When a C atom (bonded to O and Ru, and to 3 Mo of the surface; one of 3 alike) of intact adsorbed tricarbonyl(2,3-dimethylbutadiene)ruthenium on bare (110)-oriented molybdenum surface (surface coverage 0.89 nm⁻²) is calculated with r2SCAN ΔSCF on r2SCAN+rVV10 geometries (remark: its lab check passed, but had no case like this; at best metastable, as a reacted form is lower), the carbon 1s electron binding energy below the Fermi level after calibration against a single experimental peak is 284.70 eV.
We ran PBEsol ΔSCF on r2SCAN+rVV10 geometries on a C atom (bonded to 3 H and C) of gaseous (ethyldimethylamine)trihydridoaluminium (AlH3(NEtMe2)) (in the isolated-molecule limit) (remark: its lab check passed, but lacked some of these elements) and found that its C 1s BE (vs. E_vac, one-point calibration to experiment) is 290.97 eV and its carbon 1s core-electron binding energy shift (ΔCEBE) from C bonded to 4 H in gaseous CH4 is 0.13 eV.
We ran RPBE ΔSCF on r2SCAN+rVV10 geometries on a C atom (bonded to O, and to 2 Si and Ti of the surface) of intact adsorbed CO on clean (001) face of TiSi2 in the C54 structure (surface coverage 0.64 nm⁻²) (remark: its lab check passed, but had no case like this; the thin slab distorts; the surface is metastable, as it has a lower form) and found that its carbon 1s electron binding energy below the Fermi level after calibration against a single experimental peak is 284.01 eV.
When a C atom (in CH3; bonded to 3 H, and to Ir of the surface; one of 2 alike) of reacted GaMe3 (split into CH3Ga (on Ir) and 2 × CH3 (on Ir)) on bare (111)-oriented iridium surface (surface coverage 0.98 nm⁻²) is calculated with RPBE ΔSCF on r2SCAN+rVV10 geometries (remark: its lab check passed, but had no case like this; other products may be lower), the carbon 1s electron binding energy below the Fermi level after calibration against a single experimental peak is 282.80 eV.
When a C atom (in a molecule with no bond to the surface; bonded to H, 2 C and Ru; C-C 1.41 to 1.42 Å, C-Ru 2.22 Å; one of 6 alike) of intact adsorbed (benzene)(1,3-cyclohexadiene)ruthenium on silanol-terminated SiO2 (α-cristobalite, (101) face) with 4.9 single ≡Si–OH sites per nm² (surface coverage 0.61 nm⁻²) is calculated with PBEsol ΔSCF on r2SCAN+rVV10 geometries (remark: its lab check passed, but had no case like this), the C 1s binding energy (referenced to the vacuum level of the adsorbate-free surface, calibrated to one measured line) is 290.43 eV.
We ran r2SCAN ΔSCF on r2SCAN+rVV10 geometries on a C atom (bonded to 2 H, C and Ga; one of 3 alike) of intact adsorbed GaEt3 on OH- and H-passivated Si(100)-2×1 (one of each per dimer, OH lining one side of the row and H the other) (surface coverage 0.85 nm⁻²) (remark: its lab check passed, but had no case like this) and found that its C 1s binding energy (referenced to the vacuum level of the adsorbate-free surface, calibrated to one measured line) is 287.56 eV.
When a C atom (bonded to 2 H, C and S) of intact adsorbed BuSH on bare RuAl(110) (coverage 1.00 per nm²) is calculated with PBEsol ΔSCF on r2SCAN+rVV10 geometries (remark: its lab check passed, but had no case like this; at best metastable, as a reacted form is lower), the carbon 1s electron binding energy below the Fermi level after calibration against a single experimental peak is 285.00 eV.
We ran PBEsol ΔSCF on r2SCAN+rVV10 geometries on a C atom (bonded to 2 F and 2 C; one of 4 alike) of intact adsorbed octafluorocyclobutane on pristine (0001) facet of α-phase Al2O3 (surface coverage 0.73 nm⁻²) (remark: its lab check passed, but had no case like this; less sure, as electrons probably drifted into a level that the hole pulls down) and found that its C 1s binding energy (referenced to the vacuum level of the adsorbate-free surface, calibrated to one measured line) is 296.83 eV.